First-principles data

formula & case & theory & remark & harmonic wavenumber of the O–H stretching mode [1/cm] & d(O–H) [Å] & Bader charge of the hydrogen atom [e] \\
\hline
interstitial H in a non-crystalline In-Sn-Zn mixed oxide (In:Sn:Zn = 4:1:1 by moles of metal) & defect charge -1, OH group bound through O to two In (2.19, 2.55 Å) and one Sn (2.29 Å), next-nearest O at 2.42 Å from H & r²SCAN & a learned potential made the glass; this method's wavenumbers just missed their lab check & 3674 & 0.970 & 0.57 \\
interstitial H in amorphous In-Hf-Zn oxide (In:Hf:Zn = 3:1:2) & charge -1, as a hydroxyl whose O is bonded to Zn at 2.08 Å, In at 2.25 Å, In at 2.34 Å, with the next O 1.77 Å from H & r²SCAN & a learned potential made the glass; this method's wavenumbers just missed their lab check & 3291 & 0.984 & 0.59 \\
amorphous tin zinc oxide (Sn:Zn = 1:1 in atomic ratio) with interstitial hydrogen & charge +1, H bonded to an O whose neighbours are Zn at 1.96 Å, Zn at 2.07 Å, Sn at 2.26 Å, next O at 2.08 Å from the H & r²SCAN & a learned potential made the glass; this method's wavenumbers just missed their lab check & 3588 & 0.975 & 0.61 \\